Relaxed structures from a DFT study of interstitial Cu at the Ga core of the perfect 60° dislocation in GaAs (F-43m)

They can include metastable forms and reference structures, such as a clean host or a free molecule. Learned potentials proposed many of the starting structures, and made any amorphous part.

The defect in the dipole's cell (As288CuGa288, charge -1), relaxed in r2SCAN:
577
Lattice="18.9511 -19.7375 -0.8986 22.6495 19.7375 0.508 0 0 16.0337" pbc="T T T"
As 24.789 -0.419 -0.198
Ga 27.006 0.519 -0.227
As 23.011 -3.703 0.02
Ga 18.331 -2.88 0.005
Ga 25.316 -2.854 0.023
Ga 23.177 -6.166 0.145
As 16.096 -3.756 0.089
As 20.648 -16.856 0.205
Ga 23.026 -16.022 0.205
As 23.189 -13.554 0.236
As 25.606 -10.267 0.233
Ga 20.923 -9.45 0.223
As 20.87 -6.99 0.166
As 27.959 -6.905 0.209
Ga 16.263 -6.197 0.225
As 30.343 -3.406 0.187
Ga 16.117 -16.039 0.258
As 16.272 -13.584 0.321
Ga 25.553 -12.759 0.253
Ga 18.574 -12.741 0.262
As 18.62 -10.285 0.266
Ga 27.952 -9.424 0.273
Ga 30.301 -5.961 0.273
Ga 14.063 -9.486 0.384
As 14.007 -7.063 0.389
Ga 11.644 -3.021 0.416
As 11.139 -0.646 0.386
As 11.779 -10.296 0.508
Ga 32.906 -2.717 0.471
Ga 9.472 -6.371 0.621
As 33.566 -0.31 0.62
Ga 35.948 0.433 0.638
As 7.16 -7.051 0.726
As 9.47 -3.988 0.744
As 40.44 -0.434 0.65
As 36.46 2.863 0.822
Ga 5.173 -2.856 0.875
Ga 1.207 0.444 1.041
Ga 32.144 3.961 0.964
Ga 34.436 7.034 0.953
As 5.717 -0.439 1.07
Ga 8.14 0.332 1.067
As 8.823 2.746 1.139
As 29.888 3.123 1.121
As 32.121 6.351 1.055
Ga 29.812 10.278 1.167
Ga 11.355 3.455 1.269
As 11.313 6.008 1.254
Ga 13.648 6.931 1.332
Ga 27.545 7.097 1.279
As 13.654 9.453 1.278
As 27.513 9.513 1.28
Ga 16 10.277 1.35
As 16.063 12.764 1.347
Ga 25.33 13.591 1.346
Ga 25.416 3.758 1.439
As 18.4 6.153 1.417
As 25.298 6.202 1.376
Ga 20.707 6.983 1.417
As 20.666 9.444 1.382
Ga 22.97 10.282 1.36
As 23.027 12.739 1.381
Ga 18.424 13.56 1.393
As 18.626 16.023 1.446
As 25.506 16.043 1.418
As 16.247 2.836 1.473
As 23.189 2.864 1.531
Ga 18.55 3.687 1.507
Ga 20.999 16.867 1.458
As 14.441 -0.544 1.551
Ga 16.669 0.387 1.68
Ga 30.354 0.782 1.731
As 21.348 -0.439 1.773
As 28.253 -0.357 1.802
Ga 23.602 0.423 1.766
As 19.515 -3.717 2.031
Ga 21.79 -2.88 1.996
As 26.598 -3.654 2.071
Ga 14.929 -2.931 2.075
Ga 28.943 -2.761 2.12
As 17.198 -16.882 2.25
Ga 19.533 -16.022 2.217
Ga 22.036 -12.732 2.24
As 22.089 -10.267 2.23
Ga 24.419 -9.449 2.227
As 17.416 -7.016 2.229
As 24.385 -6.974 2.165
Ga 19.693 -6.171 2.162
Ga 26.712 -6.13 2.19
As 19.706 -13.563 2.259
Ga 15.171 -12.738 2.34
As 29.116 -10.309 2.297
Ga 17.477 -9.463 2.275
As 31.474 -6.875 2.308
As 15.193 -10.301 2.373
Ga 12.865 -6.271 2.412
Ga 33.854 -6.114 2.446
As 12.747 -3.858 2.399
Ga 10.632 -9.532 2.537
As 34.022 -3.632 2.488
As 10.609 -7.131 2.597
Ga 36.457 -2.857 2.555
As 36.983 -0.428 2.654
Ga 39.361 0.42 2.662
Ga 32.589 0.694 2.654
Ga 6.073 -6.209 2.756
Ga 8.46 -3.095 2.791
Ga 35.438 3.772 2.845
As 6.159 -3.777 2.854
As 35.53 6.199 2.936
As 2.287 -0.413 3.035
As 33.146 3.063 2.953
As 9.049 -0.728 3.094
Ga 4.66 0.439 3.071
As 5.208 2.868 3.104
Ga 7.654 3.625 3.137
Ga 30.991 7.097 3.091
As 30.958 9.502 3.147
Ga 28.74 3.844 3.217
As 7.759 6.118 3.163
As 28.719 6.27 3.232
Ga 10.137 6.899 3.237
As 12.664 2.707 3.313
Ga 12.485 10.332 3.261
Ga 26.389 10.31 3.301
As 26.422 12.746 3.337
Ga 13.143 0.235 3.432
As 26.567 2.898 3.446
Ga 14.983 3.639 3.432
As 14.873 6.126 3.361
As 21.875 6.162 3.43
Ga 17.202 6.968 3.405
Ga 24.153 7.011 3.385
As 17.177 9.444 3.363
As 24.107 9.46 3.36
Ga 19.506 10.264 3.384
As 19.572 12.729 3.393
Ga 21.9 13.565 3.393
Ga 24.437 16.893 3.435
As 19.758 2.859 3.54
Ga 22.032 3.705 3.522
As 22.103 16.023 3.45
As 17.891 -0.445 3.733
Ga 20.151 0.411 3.735
As 24.826 -0.433 3.805
Ga 27.056 0.492 3.768
As 23.012 -3.707 4.029
Ga 18.331 -2.88 4.013
Ga 25.32 -2.87 4.036
As 16.096 -3.756 4.097
As 20.65 -16.855 4.211
Ga 23.027 -16.021 4.211
As 23.189 -13.554 4.243
As 25.605 -10.269 4.242
Ga 20.922 -9.452 4.232
As 20.87 -6.991 4.175
As 27.956 -6.913 4.219
Ga 16.262 -6.197 4.233
Ga 23.177 -6.17 4.154
As 30.336 -3.428 4.199
Ga 16.111 -16.039 4.266
As 16.269 -13.584 4.331
Ga 25.553 -12.76 4.261
Ga 18.573 -12.742 4.271
As 18.618 -10.286 4.275
Ga 27.952 -9.43 4.282
Ga 30.3 -5.979 4.283
Ga 14.062 -9.487 4.393
As 14.007 -7.064 4.398
Ga 11.643 -3.024 4.424
As 11.137 -0.649 4.395
As 11.779 -10.299 4.518
Ga 32.883 -2.729 4.482
Ga 9.471 -6.376 4.629
As 40.459 -0.439 4.644
As 7.159 -7.058 4.734
As 33.491 -0.304 4.67
Ga 35.912 0.442 4.665
As 9.469 -3.992 4.752
As 36.446 2.868 4.834
Ga 5.171 -2.854 4.883
Ga 1.218 0.445 5.042
Ga 32.131 3.943 5.01
Ga 34.436 7.031 4.965
As 5.713 -0.438 5.079
Ga 8.136 0.332 5.076
As 8.822 2.746 5.148
As 32.126 6.338 5.07
As 29.896 3.096 5.21
Ga 29.811 10.269 5.175
Ga 11.354 3.455 5.278
As 11.312 6.008 5.263
Ga 13.647 6.931 5.341
Ga 27.574 7.039 5.268
As 13.653 9.452 5.287
As 27.524 9.47 5.275
As 18.399 6.154 5.426
As 25.313 6.181 5.379
Ga 20.705 6.984 5.426
As 20.664 9.445 5.391
Ga 16 10.272 5.356
Ga 22.968 10.284 5.369
As 23.025 12.741 5.39
As 16.065 12.757 5.352
Ga 18.425 13.556 5.398
Ga 25.328 13.596 5.352
As 18.632 16.018 5.448
As 25.503 16.047 5.426
As 16.245 2.837 5.481
As 23.211 2.857 5.538
Ga 18.548 3.688 5.516
Ga 25.452 3.734 5.464
Ga 21.005 16.864 5.463
As 14.44 -0.544 5.558
Ga 16.667 0.387 5.687
As 21.366 -0.439 5.777
As 28.279 -0.357 5.831
Ga 23.629 0.417 5.771
As 19.516 -3.716 6.039
Ga 21.792 -2.881 6.004
As 26.605 -3.652 6.084
Ga 14.929 -2.931 6.083
Ga 28.957 -2.766 6.144
Ga 30.291 0.882 6.111
Ga 19.537 -16.02 6.222
Ga 22.037 -12.731 6.248
As 22.09 -10.265 6.238
Ga 24.421 -9.448 6.236
As 17.416 -7.015 6.237
As 24.387 -6.973 6.174
Ga 19.694 -6.171 6.171
Ga 26.715 -6.129 6.201
As 17.203 -16.879 6.254
As 19.708 -13.562 6.267
As 29.115 -10.311 6.307
Ga 17.477 -9.462 6.284
As 31.473 -6.879 6.32
Ga 15.173 -12.735 6.351
As 15.194 -10.299 6.382
Ga 12.866 -6.271 6.42
Ga 33.856 -6.126 6.448
As 12.747 -3.857 6.407
Ga 10.634 -9.53 6.547
As 34.03 -3.649 6.481
As 10.61 -7.13 6.606
Ga 36.466 -2.866 6.557
As 37.028 -0.44 6.63
Ga 39.391 0.421 6.649
Ga 6.072 -6.21 6.761
Ga 8.461 -3.096 6.798
Ga 32.61 0.712 6.758
As 6.159 -3.777 6.861
Ga 35.448 3.78 6.867
As 2.279 -0.41 7.047
As 33.158 3.079 6.997
As 35.532 6.204 6.95
As 9.049 -0.727 7.101
Ga 4.654 0.44 7.081
As 5.206 2.868 7.113
Ga 7.653 3.625 7.146
Ga 30.992 7.097 7.104
As 7.758 6.117 7.172
Ga 10.137 6.898 7.246
As 30.961 9.503 7.156
As 12.663 2.708 7.321
Ga 28.794 3.862 7.284
As 28.72 6.281 7.267
Ga 12.484 10.329 7.271
Ga 26.393 10.301 7.287
As 26.424 12.74 7.334
Ga 13.143 0.236 7.441
Ga 14.982 3.641 7.441
As 14.872 6.128 7.37
As 21.879 6.159 7.432
Ga 17.201 6.97 7.415
Ga 24.161 7.002 7.386
As 17.175 9.447 7.373
As 24.11 9.454 7.362
Ga 19.504 10.266 7.393
As 19.569 12.731 7.404
Ga 21.898 13.568 7.402
Ga 24.434 16.896 7.444
As 19.762 2.859 7.543
As 26.606 2.904 7.472
Ga 22.039 3.702 7.523
As 22.1 16.026 7.462
As 17.892 -0.445 7.736
Ga 20.153 0.411 7.735
As 24.835 -0.429 7.821
Ga 27.071 0.488 7.807
As 23.014 -3.705 8.037
Ga 18.331 -2.88 8.021
Ga 25.322 -2.867 8.048
As 16.096 -3.756 8.105
As 20.647 -16.855 8.22
Ga 23.026 -16.022 8.22
Ga 20.924 -9.45 8.24
As 20.871 -6.99 8.183
As 27.957 -6.911 8.231
Ga 16.262 -6.197 8.241
Ga 23.177 -6.168 8.163
As 30.344 -3.42 8.219
Ga 16.123 -16.036 8.275
As 16.276 -13.582 8.339
As 23.189 -13.555 8.252
Ga 25.552 -12.76 8.27
Ga 18.577 -12.74 8.28
As 18.62 -10.284 8.283
As 25.606 -10.269 8.251
Ga 27.952 -9.428 8.292
Ga 30.301 -5.972 8.296
Ga 14.061 -9.488 8.402
As 14.007 -7.064 8.407
Ga 11.644 -3.022 8.432
As 11.137 -0.647 8.402
As 11.777 -10.301 8.528
Ga 32.911 -2.759 8.483
Ga 9.472 -6.372 8.637
As 33.66 -0.375 8.63
As 7.159 -7.052 8.741
As 40.438 -0.432 8.664
Ga 36.018 0.43 8.653
As 9.47 -3.989 8.76
As 36.468 2.867 8.844
Ga 5.172 -2.855 8.889
Ga 32.094 3.936 9.046
Ga 34.429 7.027 8.979
As 5.714 -0.438 9.086
Ga 8.137 0.332 9.083
Ga 1.205 0.445 9.056
As 32.118 6.333 9.086
As 8.822 2.747 9.156
Ga 29.811 10.276 9.181
As 29.887 3.031 9.296
Ga 11.354 3.456 9.286
As 11.312 6.008 9.272
Ga 27.556 7.081 9.27
As 13.652 9.454 9.299
As 27.515 9.501 9.279
As 18.401 6.154 9.431
As 25.31 6.183 9.386
Ga 13.647 6.932 9.35
Ga 20.708 6.983 9.429
As 20.666 9.444 9.396
Ga 15.999 10.278 9.368
Ga 22.971 10.283 9.371
As 23.026 12.74 9.394
As 16.06 12.764 9.367
Ga 18.422 13.56 9.409
Ga 25.33 13.592 9.353
As 25.505 16.044 9.431
As 16.247 2.837 9.487
As 23.209 2.862 9.543
Ga 18.549 3.688 9.519
Ga 25.454 3.733 9.47
As 18.626 16.024 9.463
Ga 20.999 16.869 9.474
As 14.442 -0.543 9.566
Ga 16.67 0.388 9.693
As 21.354 -0.439 9.778
Ga 23.611 0.421 9.771
As 28.285 -0.349 9.874
As 19.515 -3.716 10.047
Ga 21.791 -2.88 10.012
As 26.6 -3.654 10.094
Ga 14.93 -2.929 10.091
Ga 19.538 -16.021 10.234
As 22.09 -10.267 10.247
Ga 24.419 -9.449 10.245
As 17.417 -7.014 10.246
As 24.384 -6.975 10.183
Ga 19.694 -6.17 10.179
Ga 26.71 -6.128 10.211
Ga 28.944 -2.747 10.154
As 17.205 -16.881 10.267
As 19.708 -13.563 10.277
Ga 22.037 -12.732 10.257
As 29.116 -10.308 10.316
Ga 17.479 -9.461 10.292
As 31.471 -6.869 10.335
Ga 30.356 0.779 10.273
Ga 15.177 -12.734 10.359
As 15.196 -10.298 10.39
Ga 12.868 -6.267 10.428
As 12.748 -3.854 10.415
Ga 33.853 -6.114 10.468
As 34.021 -3.633 10.516
Ga 10.635 -9.524 10.555
As 10.611 -7.125 10.614
Ga 36.458 -2.858 10.573
Ga 32.717 0.657 10.624
As 36.999 -0.433 10.687
Ga 39.371 0.421 10.683
Ga 6.072 -6.206 10.769
Ga 8.461 -3.093 10.807
As 6.159 -3.774 10.869
Ga 35.45 3.779 10.875
As 33.171 3.05 10.993
As 35.538 6.204 10.957
As 9.05 -0.726 11.11
As 2.282 -0.413 11.052
Ga 4.656 0.439 11.088
As 5.206 2.868 11.121
Ga 30.983 7.114 11.109
Ga 7.653 3.625 11.155
As 7.759 6.118 11.181
As 30.961 9.517 11.164
As 12.665 2.709 11.329
Ga 28.757 3.943 11.252
As 28.695 6.345 11.269
Ga 10.137 6.9 11.255
Ga 12.484 10.336 11.282
Ga 26.386 10.317 11.296
As 26.421 12.751 11.343
Ga 13.145 0.237 11.448
Ga 14.984 3.641 11.448
As 14.874 6.128 11.378
As 21.876 6.161 11.439
Ga 17.203 6.969 11.421
Ga 24.156 7.01 11.388
As 17.177 9.446 11.38
As 24.107 9.46 11.369
Ga 19.507 10.265 11.399
As 19.571 12.73 11.41
Ga 21.9 13.566 11.408
As 19.757 2.86 11.549
As 26.6 2.907 11.48
Ga 22.032 3.704 11.526
As 22.101 16.024 11.467
Ga 24.436 16.892 11.451
As 17.892 -0.445 11.745
Ga 20.151 0.412 11.742
As 24.787 -0.428 11.824
Ga 27.018 0.471 11.821
As 23.01 -3.707 12.046
Ga 18.332 -2.879 12.029
As 16.096 -3.754 12.113
Ga 25.314 -2.859 12.053
As 20.65 -16.857 12.23
Ga 23.027 -16.022 12.23
Ga 20.923 -9.451 12.249
As 20.869 -6.991 12.191
As 27.956 -6.905 12.24
Ga 16.264 -6.195 12.25
Ga 23.176 -6.168 12.172
As 30.335 -3.4 12.229
Ga 16.122 -16.039 12.285
As 16.274 -13.584 12.348
As 23.19 -13.554 12.261
Ga 25.553 -12.758 12.279
Ga 18.576 -12.741 12.289
As 18.62 -10.286 12.292
As 25.606 -10.267 12.259
Ga 27.951 -9.424 12.301
Ga 30.295 -5.955 12.309
Ga 14.064 -9.484 12.41
As 14.009 -7.061 12.415
Ga 11.645 -3.019 12.44
As 11.138 -0.645 12.41
As 11.781 -10.292 12.535
Ga 32.886 -2.698 12.503
Ga 9.473 -6.369 12.645
As 7.16 -7.046 12.75
As 40.455 -0.438 12.672
As 33.496 -0.284 12.731
Ga 35.91 0.435 12.698
As 9.471 -3.986 12.769
Ga 5.171 -2.854 12.899
Ga 30.333 0.74 12.921
As 36.467 2.86 12.851
Ga 32.119 3.953 13.033
Ga 34.437 7.037 12.982
As 5.712 -0.438 13.096
Ga 8.136 0.332 13.092
Ga 1.215 0.443 13.063
As 32.126 6.348 13.081
As 8.822 2.747 13.164
Ga 29.81 10.283 13.19
As 29.856 3.18 13.271
Ga 11.355 3.456 13.295
As 11.313 6.008 13.28
Ga 27.538 7.111 13.279
As 13.654 9.454 13.305
As 27.509 9.524 13.291
As 18.401 6.154 13.441
As 25.3 6.197 13.393
Ga 13.648 6.932 13.358
Ga 20.707 6.984 13.438
As 20.666 9.446 13.405
Ga 16.001 10.275 13.375
Ga 22.971 10.284 13.381
As 23.026 12.741 13.404
As 16.065 12.761 13.374
Ga 18.425 13.558 13.417
Ga 25.329 13.593 13.367
As 25.504 16.045 13.442
As 16.247 2.837 13.496
As 23.194 2.865 13.55
Ga 18.549 3.688 13.528
Ga 25.429 3.748 13.452
As 18.63 16.02 13.47
Ga 21.003 16.865 13.482
As 14.443 -0.542 13.575
Ga 16.671 0.388 13.702
As 21.344 -0.44 13.792
Ga 23.596 0.424 13.784
As 28.276 -0.272 13.9
Ga 21.789 -2.88 14.019
As 19.513 -3.717 14.056
As 26.608 -3.629 14.099
Ga 14.93 -2.929 14.1
Ga 19.538 -16.021 14.242
As 24.389 -6.967 14.191
Ga 19.693 -6.171 14.188
Ga 26.714 -6.11 14.217
Ga 28.942 -2.687 14.158
As 17.206 -16.882 14.275
As 19.709 -13.562 14.285
Ga 22.038 -12.73 14.266
As 22.092 -10.264 14.255
As 29.116 -10.309 14.323
Ga 17.477 -9.462 14.301
Ga 24.422 -9.443 14.253
As 17.416 -7.016 14.254
As 31.474 -6.872 14.336
Ga 15.171 -12.737 14.366
As 15.194 -10.3 14.398
Ga 12.868 -6.266 14.437
As 12.748 -3.853 14.424
Ga 33.855 -6.112 14.47
As 34.022 -3.634 14.506
Ga 10.637 -9.521 14.562
As 10.612 -7.122 14.622
Ga 36.459 -2.86 14.578
As 37.015 -0.436 14.669
Ga 39.379 0.419 14.68
Ga 6.073 -6.207 14.78
Ga 8.462 -3.094 14.816
Ga 32.354 0.712 14.778
As 6.16 -3.775 14.878
Ga 35.448 3.77 14.87
As 33.165 3.041 14.982
As 35.531 6.198 14.962
As 9.051 -0.726 15.118
As 2.28 -0.413 15.066
Ga 4.656 0.439 15.099
As 5.207 2.867 15.131
Ga 30.992 7.118 15.109
Ga 7.653 3.625 15.163
Ga 28.693 3.999 15.234
As 7.759 6.117 15.189
As 30.962 9.521 15.17
Cu 30.03 1.333 15.275
As 12.665 2.708 15.338
As 28.688 6.39 15.279
Ga 10.137 6.899 15.263
Ga 12.485 10.335 15.288
Ga 26.387 10.315 15.318
As 14.875 6.127 15.386
Ga 17.204 6.969 15.431
Ga 24.152 7.012 15.4
As 17.177 9.446 15.39
As 24.107 9.461 15.381
Ga 19.507 10.265 15.41
As 19.572 12.73 15.421
As 26.422 12.749 15.358
Ga 21.9 13.566 15.419
Ga 13.146 0.237 15.457
As 26.558 2.942 15.483
Ga 14.985 3.64 15.457
Ga 22.028 3.706 15.537
As 21.874 6.163 15.451
As 22.101 16.024 15.479
Ga 24.435 16.892 15.462
As 19.755 2.859 15.561
As 17.889 -0.446 15.757
Ga 20.148 0.411 15.757
